Simulation summary

DFT (PBEsol) run on HfTa2CN2 (space group Immm) finished: bulk modulus = 308 GPa
GAM run on TlPN2 (space group Fd-3m) finished: bulk modulus = 178 GPa
PET-OMat-S (machine-learned potential) run on YTi2N3 (space group P-3m1) finished: bulk modulus = 219 GPa
DFT (PBEsol) run on Nb4Cr (space group R-3m) finished: bulk modulus = 193 GPa
PET-MAD-S 1.6 (machine-learned potential) run on CaMg2SeS2 (space group Immm) finished: bulk modulus = 65 GPa
PET-OMat-S (machine-learned potential) run on Y3PdAl3Si2 (space group P-62m) finished: bulk modulus = 93 GPa
MACE-MPA-0 (machine-learned potential) run on Ag4SnSb (space group P4mm) finished: bulk modulus = 59 GPa
PET-OMat-S (machine-learned potential) run on PtNiSi4 (space group R-3m) finished: bulk modulus = 136 GPa
DFT (PBEsol) run on Sr3Sc4O9 (space group R3) finished: bulk modulus = 132 GPa
DFT (PBEsol) run on Ca2ZnO3 (space group Pnma) finished: bulk modulus = 113 GPa
DFT (PBEsol) run on Pd9Al2Sn (space group P-3m1) finished: bulk modulus = 187 GPa
PET-OMat-S (machine-learned potential) run on Fe5Ir (space group Cmmm) finished: bulk modulus = 155 GPa